* Ni: WC theoretical energy gap 0.00 eV; vs experiment: band gap = 0 eV (a metal, no gap)
* Mn$_{2}$Rh$_{4}$AlSi (P4/mmm): PBEsol+DMFT theoretical energy gap 0.00 eV
* ZrTaIr$_{2}$ (P4/mmm): hybrid DFT (HSE06) theoretical energy gap 0.00 eV
* LaPdCuSn$_{2}$(010) (P2$_{1}$/m), 13.4 Å slab: DFT (r2SCAN) theoretical energy gap 0.00 eV